luzonite-type InGa3P4
functional: PBEsol
Δn (ne − no): 0.000

cubic Ti3SiC4 (space group P-43m)
functional: PBEsol
Δn (ne − no): 0.000

cubic Ti4NiPt3Si4 (space group P-43m)
functional: PBE
Δn (ne − no): 0.000

cubic Ti4Pt4Si3Ge (space group P-43m)
functional: PBEsol
Δn (ne − no): 0.000

cubic Y4MgZnS8 (space group F-43m)
functional: PBEsol
Δn (ne − no): 0.000

zinc-blende ZnSe (space group F-43m)
functional: PBE
Δn (ne − no): 0.000

CsKAgInCl6 (space group F-43m)
functional: PBE
Δn (ne − no): 0.000

cubic CuAg3I4 (space group P-43m)
functional: PBEsol
Δn (ne − no): 0.000

cubic AlB3P4 (space group P-43m)
functional: r2SCAN
Δn (ne − no): 0.000

cubic ZnCdIn4O8 (space group F-43m)
functional: PBE
Δn (ne − no): 0.000

half-Heusler lithium zinc arsenide
functional: PBEsol
Δn (ne − no): 0.000

rock-salt PbTe (space group Fm-3m)
functional: PBEsol
Δn (ne − no): 0.000

zinc-blende tin monocarbide
functional: PBE
Δn (ne − no): 0.000

cubic Cu8O2SeS (space group F-43m)
functional: PBEsol
Δn (ne − no): 0.000

B3 aluminium antimonide
functional: PBE
Δn (ne − no): 0.000

cubic LiMgAs (space group F-43m)
functional: PBEsol
Δn (ne − no): 0.000